Q: What does r2SCAN give for hexagonal GaNiY (No. 189)?
A: The imaginary part of the interband dielectric function at 0.5 eV is 50, the imaginary part of the interband dielectric function at 0.75 eV is 34, the imaginary part of the interband dielectric function at 1 eV is 30, the imaginary part of the interband dielectric function at 1.25 eV is 25, the imaginary part of the interband dielectric function at 1.5 eV is 15 and the imaginary part of the interband dielectric function at 2 eV is 21.

Task: estimate the r2SCAN result for orthorhombic PdMgYb (No. 62).
Answer: imaginary part of the interband dielectric function at 3 eV 6.2 and imaginary part of the interband dielectric function at 5 eV 3.5

Q: What does r2SCAN give for hexagonal Al3Ni2Nd (No. 191)?
A: The imaginary part of the interband dielectric function at 0.5 eV is 40, the imaginary part of the interband dielectric function at 0.75 eV is 18, the imaginary part of the interband dielectric function at 1 eV is 15, the imaginary part of the interband dielectric function at 1.25 eV is 14, the imaginary part of the interband dielectric function at 1.5 eV is 14 and the imaginary part of the interband dielectric function at 2 eV is 14.

Q: What does r2SCAN give for hexagonal GaNiTi (No. 187)?
A: The imaginary part of the interband dielectric function at 3 eV is 14 and the imaginary part of the interband dielectric function at 5 eV is 9.6.

Q: What does r2SCAN give for tetragonal AgSrO2 (No. 123)?
A: The imaginary part of the interband dielectric function at 0.5 eV is 0.00, the imaginary part of the interband dielectric function at 0.75 eV is 0.00, the imaginary part of the interband dielectric function at 1 eV is 0.00, the imaginary part of the interband dielectric function at 1.25 eV is 0.06, the imaginary part of the interband dielectric function at 1.5 eV is 0.27 and the imaginary part of the interband dielectric function at 2 eV is 0.50.

Task: estimate the r2SCAN result for tetragonal ZnAuCaGe2 (No. 119).
Answer: imaginary part of the interband dielectric function at 3 eV 22 and imaginary part of the interband dielectric function at 5 eV 6.3

Q: What does r2SCAN give for orthorhombic Pt6LaCa5 (No. 65)?
A: The imaginary part of the interband dielectric function at 3 eV is 7.1 and the imaginary part of the interband dielectric function at 5 eV is 6.1.

Q: What does r2SCAN give for cubic CdNi (No. 227)?
A: The imaginary part of the interband dielectric function at 3 eV is 11 and the imaginary part of the interband dielectric function at 5 eV is 5.5.

Task: estimate the r2SCAN result for hexagonal InMgY (No. 189).
Answer: imaginary part of the interband dielectric function at 3 eV 13 and imaginary part of the interband dielectric function at 5 eV 6.3

Task: estimate the r2SCAN result for Sc2Ir6C (Fm-3m).
Answer: imaginary part of the interband dielectric function at 3 eV 24 and imaginary part of the interband dielectric function at 5 eV 12

Task: estimate the r2SCAN result for cubic CdDy (No. 221).
Answer: imaginary part of the interband dielectric function at 0.5 eV 6.9, imaginary part of the interband dielectric function at 0.75 eV 8.7, imaginary part of the interband dielectric function at 1 eV 18, imaginary part of the interband dielectric function at 1.25 eV 22, imaginary part of the interband dielectric function at 1.5 eV 20 and imaginary part of the interband dielectric function at 2 eV 16

Task: estimate the r2SCAN result for tetragonal Ga2IrNiLa (No. 119).
Answer: imaginary part of the interband dielectric function at 0.5 eV 53, imaginary part of the interband dielectric function at 0.75 eV 52, imaginary part of the interband dielectric function at 1 eV 32, imaginary part of the interband dielectric function at 1.25 eV 23, imaginary part of the interband dielectric function at 1.5 eV 21 and imaginary part of the interband dielectric function at 2 eV 15

Q: What does r2SCAN give for tetragonal ScNiSr2PO3 (No. 129)?
A: The imaginary part of the interband dielectric function at 0.5 eV is 0.14, the imaginary part of the interband dielectric function at 0.75 eV is 0.14, the imaginary part of the interband dielectric function at 1 eV is 0.20, the imaginary part of the interband dielectric function at 1.25 eV is 0.20, the imaginary part of the interband dielectric function at 1.5 eV is 1.6 and the imaginary part of the interband dielectric function at 2 eV is 2.4.

Q: What does r2SCAN give for LaZrGe3 (P63/mmc)?
A: The imaginary part of the interband dielectric function at 0.5 eV is 29, the imaginary part of the interband dielectric function at 0.75 eV is 19, the imaginary part of the interband dielectric function at 1 eV is 23, the imaginary part of the interband dielectric function at 1.25 eV is 33, the imaginary part of the interband dielectric function at 1.5 eV is 25 and the imaginary part of the interband dielectric function at 2 eV is 22.

Q: What does r2SCAN give for tetragonal Rh5Y2As2 (No. 123)?
A: The imaginary part of the interband dielectric function at 3 eV is 11 and the imaginary part of the interband dielectric function at 5 eV is 7.5.

Task: estimate the r2SCAN result for trigonal In2Mg7 (No. 162).
Answer: imaginary part of the interband dielectric function at 3 eV 3.0 and imaginary part of the interband dielectric function at 5 eV 0.74

Q: What does r2SCAN give for cubic Al16Co7Sc6 (No. 225)?
A: The imaginary part of the interband dielectric function at 0.5 eV is 50, the imaginary part of the interband dielectric function at 0.75 eV is 69, the imaginary part of the interband dielectric function at 1 eV is 34, the imaginary part of the interband dielectric function at 1.25 eV is 29, the imaginary part of the interband dielectric function at 1.5 eV is 18 and the imaginary part of the interband dielectric function at 2 eV is 17.

Task: estimate the r2SCAN result for orthorhombic PtNiSc2 (No. 38).
Answer: imaginary part of the interband dielectric function at 0.5 eV 42, imaginary part of the interband dielectric function at 0.75 eV 35, imaginary part of the interband dielectric function at 1 eV 27, imaginary part of the interband dielectric function at 1.25 eV 26, imaginary part of the interband dielectric function at 1.5 eV 24 and imaginary part of the interband dielectric function at 2 eV 19

Q: What does r2SCAN give for tetragonal Co4MgSi6 (No. 121)?
A: The imaginary part of the interband dielectric function at 3 eV is 17 and the imaginary part of the interband dielectric function at 5 eV is 15.

Q: What does r2SCAN give for orthorhombic GaCaBaGe (No. 38)?
A: The imaginary part of the interband dielectric function at 3 eV is 11 and the imaginary part of the interband dielectric function at 5 eV is 5.7.

Q: What does r2SCAN give for tetragonal CuFeLa2N (No. 123)?
A: The imaginary part of the interband dielectric function at 3 eV is 9.7 and the imaginary part of the interband dielectric function at 5 eV is 6.5.

Task: estimate the r2SCAN+rVV10 result for tetragonal BiSnHf (No. 129).
Answer: imaginary part of the interband dielectric function at 3 eV 21 and imaginary part of the interband dielectric function at 5 eV 11

Q: What does r2SCAN give for tetragonal AlNiTi2 (No. 139)?
A: The imaginary part of the interband dielectric function at 0.5 eV is 64, the imaginary part of the interband dielectric function at 0.75 eV is 42, the imaginary part of the interband dielectric function at 1 eV is 38, the imaginary part of the interband dielectric function at 1.25 eV is 36, the imaginary part of the interband dielectric function at 1.5 eV is 25 and the imaginary part of the interband dielectric function at 2 eV is 18.

Q: What does r2SCAN give for orthorhombic Ga4NiCoSc2 (No. 38)?
A: The imaginary part of the interband dielectric function at 0.5 eV is 50, the imaginary part of the interband dielectric function at 0.75 eV is 29, the imaginary part of the interband dielectric function at 1 eV is 20, the imaginary part of the interband dielectric function at 1.25 eV is 23, the imaginary part of the interband dielectric function at 1.5 eV is 24 and the imaginary part of the interband dielectric function at 2 eV is 18.